Computed values

When a nearest-neighbor Al_Si–B_Si pair in 4H-silicon carbide (space group P63mc) (4H stacking, defect charge 0, Si site with 4×C at 1.88 to 1.89 Å plus Si site with 4×C at 1.89 to 1.90 Å) is calculated with r²SCAN (remark: such values missed their lab check), the ΔE_B(Si 2p) relative to the perfect crystal (initial state, mean of 2 atoms 2.8 Å from the defect centre) is -0.12 eV, the C 1s E_B(defective) − E_B(pristine) in the initial-state picture for an atom 3.3 Å from the defect centre is -0.62 eV, the ΔE_B(Si 2p) relative to the perfect crystal (initial state, mean of 2 atoms 3.9 Å from the defect centre) is 0.07 eV, the Si 2p E_B(defective) − E_B(pristine) in the initial-state picture for an atom 4.4 Å from the defect centre is -0.05 eV and the ΔE_B(C 1s) relative to the perfect crystal (initial state, mean of 2 atoms 4.5 Å from the defect centre) is 0.27 eV.
When a nearest-neighbor Si_Hf–H_i pair in hafnon (hafnium silicate) (in the q = -1 charge state) is calculated with r²SCAN (remark: such values missed their lab check; the frozen core may make Si's shifts 10 to 20% too large), the Si 2p E_B(defective) − E_B(pristine) in the initial-state picture for an atom 0.7 Å from the defect centre is -0.02 eV, the initial-state Si 2p ΔBE referenced to the defect-free host (1 atom, distance to defect center 3.0 Å, algebraic minimum over 2 nonequivalent sites at that distance) is -0.76 eV, the initial-state ΔE_B(Si 2p) w.r.t. perfect crystal (one atom at r = 3.0 Å from defect center, higher-valued of 2 site types at this r) is -0.17 eV, the Si 2p E_B(defective) − E_B(pristine) in the initial-state picture for an atom 3.6 Å from the defect centre is 0.17 eV, the Si 2p E_B(defective) − E_B(pristine) in the initial-state picture for an atom 3.7 Å from the defect centre is -0.85 eV and the Si 2p E_B(defective) − E_B(pristine) in the initial-state picture for an atom 3.8 Å from the defect centre is -0.85 eV.